First-principles data

crystal, symmetry, case, functional, remark, result
adsorbed SiH3 on Ru(0001), -, -, rev-vdW-DF2, -, shortest adsorbate-to-substrate Si–Ru bond distance 2.35 angstrom; shortest adsorbate-to-substrate H–Ru bond distance 1.69 angstrom; maximum Si-H bond length within the adsorbate 1.88 angstrom
the reaction AlCl3* + ScCl3* → AlCl4* + ScCl2* on Al/Sc-terminated Al3Sc(111), -, -, RPBE//rev-vdW-DF2, this method puts whole depositions too far uphill, ΔE of reaction with adsorbates at infinite separation 1.12 eV
free-standing (111) slab of polar orthorhombic (Pca21) Hf0.5Zr0.5O2 with 3 cation layers, -, "polar axis [001], Hf planes alternating with Zr planes, adsorbed F⁻ (positive face) and F on O sites (negative face), each at a coverage of 1 per 45 Å²", r²SCAN+rVV10, not checked against measurements, mean bond length of F bound to 1 cation (at the polarization's positive face) 1.96 Å; mean Bader charge of F bound to 1 cation (at the polarization's positive face) -0.74 e; mean M–(μ_2-O) bond distance on the face with positive bound charge 2.00 angstrom; mean QTAIM charge of O with 2 nearest-neighbour cations at the polarisation's positive face -1.24 e; mean M–(μ_3-O) bond distance on the face with positive bound charge 2.17 angstrom; mean QTAIM charge of O with 3 nearest-neighbour cations at the polarisation's positive face -1.33 e
the gas-phase dissociation nacnac → CH3NCCHC(CH3)NCH3 + CH3, -, "parent molecule: the neutral radical of the N,N'-dimethyl-2,4-pentanediiminato ligand", B2GP-PLYP-D3(BJ)//ωB97X-D3(BJ), not checked against measurements; spin-contaminated, bond dissociation energy at 0 K 1.46 eV
clean Si0.75Ge0.25(001)-2×1, -, "band of the Si-Si stretch of SiH bonded to two Cl and Si (mixed with the motion of the slab's own bonds; symmetric Si-Cl stretch of Cl bonded to Si; one mode per cell) at the reacting site after the step SiH2Cl2(g) → SiHCl2* + H* (at the two atoms of one dimer (bare Si and bare Si)), 2.4 nm² cell", rev-vdW-DF2, the product may have lower forms, ν̃_harm 430 cm⁻¹
V_O in a-In-Ga-Zn-O (In:Ga:Zn = 1:2:1), -, "simulation cell of 171 atoms, sample ID 5", DD-PBE0 + transition-state theory with r²SCAN prefactors, a learned potential made the glass; not checked against measurements; corrected for the glass's own relaxation, "log₁₀ D_eff (cm² s⁻¹) at 100 °C, accounting for trapping in charge state 0, with the Fermi level at the conduction-band minimum -41.8; log₁₀ D_eff (cm² s⁻¹) at 200 °C, accounting for trapping in charge state 0, with the Fermi level at the conduction-band minimum -33.0; log₁₀ D_eff (cm² s⁻¹) at 300 °C, accounting for trapping in charge state 0, with the Fermi level at the conduction-band minimum -27.3; log₁₀ D_eff (cm² s⁻¹) at 400 °C, accounting for trapping in charge state 0, with the Fermi level at the conduction-band minimum -23.3"
Pt in place of one Cu atom in the top plane of the Cu(111) surface, -, -, RPBE on rescaled rev-vdW-DF2 geometries, the same calculation in rev-vdW-DF2 missed its lab check on pure metals, "ΔE_sub (Pt from Pt(s), Cu to Cu(s)) -0.70 eV; segregation energy E_seg with respect to the same type of site at a depth of 4.1 Å (negative if this site is favoured) -0.06 eV"
cubic titanium mononitride, #225, "freestanding [111]-oriented nanowire, 0.94 nm in diameter,, periodic Ti27N27 cell of 54 atoms, current parallel to the wire, at 300 K", RPBE on rescaled r²SCAN geometries, not checked against measurements; functionals differ widely on its moments; the k-mesh may miscount a channel, ballistic conductance at -0.2 eV relative to the Fermi level 3.20 G₀; ballistic conductance at -0.1 eV relative to the Fermi level 2.08 G₀; ballistic conductance at +0.1 eV relative to the Fermi level 2.14 G₀; ballistic conductance at +0.2 eV relative to the Fermi level 1.79 G₀
BaCd11, I41/amd, r2SCAN structure, PBEsol + Boltzmann transport with a constant mean free path, not checked against measurements, transverse orbital magnetoresistance Δρ/ρ at Bλ = 100 T nm (averaged over three axes) 5.3 %; transverse orbital magnetoresistance Δρ/ρ at Bλ = 1000 T nm (averaged over three axes) 79 %; orbital LMR at B × MFP = 100 T nm (mean of three axes) 2.7 %; orbital LMR at B × MFP = 1000 T nm (mean of three axes) 26 %
"Si(100)-(2×1):OH,H (one pair per dimer, OH confined to one side of the dimer row)", -, "Mo(CO)6 adsorbed, 1.18 nm² supercell", rev-vdW-DF2//r²SCAN+rVV10, not checked against measurements, molecular adsorption energy (negative if bound) -0.41 eV
NF3 on pristine cubic (bixbyite) In2O3(111), -, 0.56 intact molecules per nm², ωB97M-V//r²SCAN+rVV10, "not checked against measurements; at best metastable, as a reacted form is lower in r2SCAN+rVV10", adsorption energy (negative if bound) -0.42 eV
"2×1-reconstructed Ge(001), otherwise H-terminated", -, "reaction Ge2H6(g) → GeH3* + GeH3* (dissociative adsorption; GeH3 goes to the Sn atom and GeH3 to the Ge atom) at the two atoms of one dimer (bare Ge and bare Sn), 2.56 nm² surface cell", RPBE//r²SCAN+rVV10, not checked against measurements, "adsorption energy before reaction (negative if bound) 0.26 eV; energy of reaction from isolated reactants to product, at the best site identified -0.97 eV"